Computed values

* Sn3Si (Pmma): r²SCAN average volume per atom 31.1 Å^3/atom
* Ba2BiNbO6 (R-3), +2% isotropic strain within the (0001) plane: r²SCAN average volume per atom 16.1 Å^3/atom
* Zr2NiAu (P4mm): r²SCAN average volume per atom 18.2 Å^3/atom
* Zn4P2IBr (I-4): PBEsol average volume per atom 24.0 Å^3/atom
* Cr7Ge (Pm-3), +0.5% biaxial strain in the (001) plane: HISS average volume per atom 11.4 Å^3/atom
* Ag2Pd2AuSn (P1): MS-B86bl average volume per atom 16.8 Å^3/atom
* HgIn4As4Se (R3m): HSE06 average volume per atom 28.7 Å^3/atom
* B5N2P2As (Imm2): PBEsol average volume per atom 9.4 Å^3/atom